Simulation summary

ordered GaSb₀.₅P₀.₅ (I4̄2d, #122); r²SCAN; K_0: 68 GPa